First-principles data

* AuCa2Rh3Sn4 (No. 115): DFT-r2SCAN EFG tensor eigenvalue Vzz for Ca 0.93 ×10²¹ V/m², asymmetry parameter of the electric field gradient at Ca 0.41, modulus of the calcium nuclear quadrupole coupling e²Qq/h 0.919 MHz, highest ν_NQR(Ca) 0.193 MHz
* AlCu2SiY (No. 107): DFT-r2SCAN density of states at the Fermi level 0.30 per eV per atom
* BGe3Nb5 (No. 193): DFT-r2SCAN C11 371 GPa, C12 126 GPa, C13 116 GPa, C33 336 GPa, C44 118 GPa
* NpS6Tl8 (No. 148): r²SCAN+rVV10 hole eff. mass (ab plane) 1.1 mₑ, c-axis hole effective mass 5.6 mₑ